[transition-state theory on r2SCAN+rVV10] bare TiN(100) surface, reaction [C2H5S]* + MoCl5 → Cl* + [C2H5S]MoCl4* at a full inhibitor layer of diethyl sulfide (bound by Et2S → C2H5S* + C2H5*; 2.2 per nm²), supercell area 1.78 nm², p_gas = 10 Pa (remark: not checked against measurements; from a constrained structure, not a true saddle; no saddle was found; with estimated vibrations): base-10 logarithm of the per-site forward rate in s⁻¹ at 400 °C, assuming no reverse reaction = 4.1
[transition-state theory on r2SCAN+rVV10] bare Mo(110) surface, reaction MoO2Cl2 → MoO2Cl* + Cl* at a full inhibitor layer of (dimethylamino)dimethyl(3,3,3-trifluoropropyl)silane (bound by SiMe2(C2H4CF3)(NMe2) → SiC7H15NF3* + ½ H2; 2.0 per nm²), less one molecule per cell,, supercell area 1.54 nm², p_gas = 10 Pa (remark: not checked against measurements; with estimated vibrations): base-10 logarithm of the per-site forward rate in s⁻¹ at 400 °C, assuming no reverse reaction = 4.2